Calculations on CaIrZnGa (No. 12) with r²SCAN yield an Ir quadrupolar coupling magnitude of 275 MHz and a max. NQR freq. (Ir) of 142 MHz.
Calculations on CrIr2Al8 (Immm) with r²SCAN yield an Ir quadrupolar coupling magnitude of 318 MHz and a max. NQR freq. (Ir) of 171 MHz.
Calculations on CaIr₆Al₁₂ (No. 166) with r²SCAN yield an Ir quadrupolar coupling magnitude of 167 MHz and a max. NQR freq. (Ir) of 96.5 MHz.
With r²SCAN, we obtain for La₆NiAu₂N (No. 14) an Au quadrupolar coupling magnitude of 205 MHz and a max. NQR freq. (Au) of 112 MHz.
With r²SCAN, we obtain for NbAuGaAl (No. 47) an Au quadrupolar coupling magnitude of 374 MHz and a max. NQR freq. (Au) of 191 MHz.
With r2SCAN+rVV10, we obtain for KHgInCl₆ (No. 163) a Hg quadrupolar coupling magnitude of 25.2 MHz and a max. NQR freq. (Hg) of 12.6 MHz.
With r²SCAN, we obtain for TaIrGa (No. 187) an Ir quadrupolar coupling magnitude of 227 MHz and a max. NQR freq. (Ir) of 113 MHz.
Calculations on LaCoIrSn₂ (No. 129) with r²SCAN yield a Co quadrupolar coupling magnitude of 14.3 MHz, a max. NQR freq. (Co) of 2.90 MHz, an iridium electric field gradient (V_zz) of 3.37 ×10²¹ V/m², an asymmetry parameter of the electric field gradient at Ir of 0.86, an Ir quadrupolar coupling magnitude of 66.5 MHz and a max. NQR freq. (Ir) of 37.1 MHz.